First-principles data

DFT (PBE) run on Cu₂AsBr (No. 156), +3% strain applied along the [112̄0] axis finished: mean atomic volume = 21.3 Å3/atom
r2SCAN+rVV10 run on AuAlS₂ (No. 123), under biaxial strain of +1% in the (010) plane finished: average DOS within approximately ±0.4 eV of the Fermi level = 0.308 states/eV per atom
PBE+D3(BJ) run on W3MoSe5Te3 (Pm), +3.6% shear strain between [010] and [001] (remark: doubtful) finished: orientationally averaged effective hole mass (harmonic average) = 1.206 m_e
SevenNet-0 (machine-learned potential) run on La2ScLuO6 (P3m1) finished: lowest optical-branch frequency at the BZ center (negative for an imaginary mode) = 48.53 1/cm
DFT-LDA run on 1T-GeSe2 (P-3m1), on the lattice of SnSe2 finished: average electron speed at the Fermi level = 3.862 10⁵ m/s, elastic modulus C11 = 65.23 GPa, elastic modulus C12 = 20.30 GPa, elastic modulus C13 = 14.46 GPa, elastic modulus C33 = -0.46 GPa, elastic modulus C44 = 3.52 GPa
r2SCAN meta-GGA run on B2 NiMn (No. 221), constrained to the NiTi lattice finished: net magnetization = 2.44 Bohr magnetons per atom
PET-OMAD-S (machine-learned potential) run on Ca₅Ga₂As₆ (No. 55) finished: E_form = -0.97 eV atom⁻¹
DFT-LDA run on CoZnO2 (P3m1), -2% biaxial strain in the (0001) plane (remark: not the ground state) finished: a = 3.078 angstrom, c lattice constant = 5.253 angstrom, theoretical density = 6.022 g/cm3, average nearest-neighbor distance = 1.901 angstrom, distance from cobalt to the closest atom in its first coordination shell = 1.887 angstrom, largest Co–ligand distance in the first coordination shell = 1.940 angstrom
DFT (PBE) run on face-centered cubic Ag finished: average electron speed at the Fermi level = 13.88 10⁵ m/s, arithmetic mean of the Voigt and Reuss shear moduli = 27.80 GPa, Young's modulus E in the Hill approximation = 75.81 GPa, elastic modulus C11 = 112.5 GPa, elastic modulus C12 = 82.56 GPa, elastic modulus C44 = 42.06 GPa; vs observed: shear modulus = 30.3 GPa (fcc), Young's modulus = 82.7 GPa (293 K, isotropic aggregate), C11 = 124 GPa (A1, single crystal, 298 K, adiabatic), C12 = 89.7 GPa (single crystal, 293 K, isothermal), C44 = 46.1 GPa (A1, single crystal, 298 K, adiabatic)
PET-MAD-S 1.6 (machine-learned potential) run on cubic perovskite SrHfO₃, under 8 GPa pressure (remark: without LO-TO splitting) finished: highest optical phonon frequency at Γ = 649 1/cm
LDA (VWN) run on rock-salt SnAs (Fm-3m), +1.2% shear strain between [110] and [001] finished: average electron speed at the Fermi level = 14.33 10⁵ m/s
DFT-LDA run on Tl₃SbTe₃ (No. 160) finished: calculated direct band gap = 0.570 eV
PET-OMAD-S+D3(BJ) (machine-learned potential) run on CdHg₂SeTe₂ (No. 156) finished: elastic modulus C44 = 9.33 GPa, Poisson's ratio (Hill) = 0.394, longitudinal sound velocity v_l (polycrystalline) = 2.926 km s⁻¹, v_t (polycrystal) = 1.222 km s⁻¹, θ_D from elastic constants = 130.6 K
PBE+D3(BJ) run on ordered CaMg₁.₇₅Zn₀.₂₅ (No. 38), under biaxial strain of +2% in the (001) plane finished: average DOS within approximately ±0.4 eV of the Fermi level = 0.674 states/eV per atom
DFT (PBEsol) run on FeSeS (No. 31), (100)-plane biaxial strain: +2.4%, cell clamped out of plane (remark: without LO-TO splitting) finished: highest optical phonon frequency at Γ = 375 1/cm
DFT (PBE) run on CsKCr4As4 (C2/m), at 2 GPa finished: a = 16.54 angstrom, b lattice parameter = 3.772 angstrom, c lattice constant = 6.621 angstrom, theoretical density = 5.573 g/cm3, average nearest-neighbor distance = 2.600 angstrom, distance from arsenic to the closest atom in its first coordination shell = 2.415 angstrom
PET-OMAD-S (machine-learned potential) run on Na₂Zn₂SiSe (No. 99), under biaxial strain of -3% in the (001) plane finished: strain energy per atom = 9.680 meV/atom, mean in-plane stress σ_∥ (positive = tensile) = -2.785 GPa
DFT (PBEsol) run on NbCo₂Ge (No. 225), under 8 GPa pressure finished: average DOS within approximately ±0.2 eV of the Fermi level = 1.149 states/eV per atom, average electron speed at the Fermi level = 1.698 10⁵ m/s, electron spin polarization in an energy window around E_F = -61.13 %, maximum local spin moment = 0.739 μ_B
optB88-vdW run on ScGaSb₂ (No. 156) finished: CBM effective mass = 0.06 m_e
r2SCAN meta-GGA run on NaCdSb (Pnma), -1.2% biaxial strain in the (100) plane finished: largest Cd–ligand distance in the first coordination shell = 3.002 angstrom, out-of-plane strain ε_⊥ for the (100) orientation = 0.799 %
DFT (PBEsol) run on GeSi₂O₆ (No. 5), under biaxial strain of +2% in the (001) plane finished: largest Ge–ligand distance in the first coordination shell = 1.743 angstrom, out-of-plane strain ε_⊥ for the (001) orientation = -0.665 %
rSCAN run on rock-salt VC finished: E_form = -0.57 eV atom⁻¹; vs observed: formation enthalpy = -101 kJ/mol (298 K)
MACE-MPA-0 (machine-learned potential) run on InBPAs (No. 6) finished: mean atomic volume = 19.5 Å3/atom
DFT-LDA run on ZrTi₂TaSi₈ (No. 25) finished: calculated bandgap energy = 0.00 eV